I4/mmm In(101) on Pm-3m MgAg(110), coincidence cell 3 by r²SCAN+rVV10 → work of separation 1.37 J/m², shortest distance across 2.79 Å, contact potential -0.187 eV
Fm-3m SrO(100) on Pnma PbCl2(001) by r²SCAN+rVV10 → work of separation 0.596 J/m², shortest distance across 2.32 Å, interface dipole -1.41 eV
Fm-3m Al(110) on Fm-3m Li2S(111) by r²SCAN+rVV10 (remark: this method failed a lab check: work of separation) → work of separation 0.371 J/m²
P4/mmm FeNi(100) on Fm-3m Cu(110), coincidence cell 3 by r²SCAN+rVV10 → work of separation 4.80 J/m², shortest distance across 2.48 Å, contact potential -0.114 eV
R-3m AgInO2(01-12) on Fm-3m SrS(100) by r²SCAN+rVV10 → work of separation 0.746 J/m², shortest distance across 2.43 Å, interface dipole 0.762 eV
I4/mcm CoSn2(110) on P6/mmm La10Si8O3(10-10) by r²SCAN+rVV10 → work of separation 2.47 J/m², shortest distance across 2.34 Å, contact potential 1.43 eV
P-3m1 SrMg2As2(10-11) on P-3m1 SrZn2As2(10-11) by r²SCAN+rVV10 → work of separation 1.25 J/m², shortest distance across 2.60 Å, interface dipole -0.711 eV
Pm-3m BaZrO3(100) on P-43m Cu3TaTe4(100) by r²SCAN+rVV10 → work of separation 0.866 J/m², shortest distance across 1.84 Å, interface dipole -1.09 eV
Pd(111)/Al2O3(100) (β-gallia structure) stack by r²SCAN+rVV10 (remark: this method failed a lab check: a work of adhesion's change between two substrates) → work of separation 0.800 J/m², work of adhesion (at most twice the metal's surface energy) 0.802 J/m², contact angle 125 degrees; vs expt.: Pd on Al2O3 (α): work of adhesion 1.52 J/m² ((0001) face, liquid metal, in vacuum, sessile drop contact angle)
Fm-3m PbSe(110) on Pnma GdAlO3(001) by r²SCAN+rVV10 → work of separation 0.627 J/m², shortest distance across 2.53 Å, interface dipole -0.109 eV
Pnma PtSi(100) on Fm-3m Th(111) by r²SCAN+rVV10 → work of separation 3.57 J/m², shortest distance across 2.93 Å, contact potential 1.54 eV
Cmcm FeAl6(100) on Fm-3m TiN(100) by r²SCAN+rVV10 → work of separation 1.65 J/m², shortest distance across 1.96 Å, contact potential 1.12 eV